Simulation summary

Cu2O(100) with bridging OH at an areal density of 5.6/nm², standing in for copper's native oxide, reaction HfCp2Cl2 → Hf(C5H5)2Cl* + Cl* (HfCp2Cl2 = dichlorobis(cyclopentadienyl)hafnium), supercell area of 1.43 nm² by rev-vdW-DF2//r²SCAN+rVV10 (remark: not checked against measurements) -> reaction energy from the separated reactants to the adsorbed products, with the surface annealed -0.92 eV
the reaction CHNH* → CH* + NH* on Si-terminated hexagonal MoSi2(10-11) by rev-vdW-DF2 (remark: this method missed its lab check; the barrier may be too low, as DFT didn't follow the whole path) -> activation barrier relative to the adsorbed reactant 1.14 eV